Calculated properties

At the RPBE level, Ru diffusion in bulk Ir (remark: the same calculation in r2SCAN missed its lab check; not relaxed in its magnetic state) shows a migration energy of the substitutional ruthenium–iridium vacancy complex of 2.68 eV.